## NaY2S3 (P-3m1), (01-13) facet
PBEsol results
workfunction: 2.72 eV

## Y2CdGa3Ge (P-3m1), (0001) facet
r2SCAN results
workfunction: 3.79 eV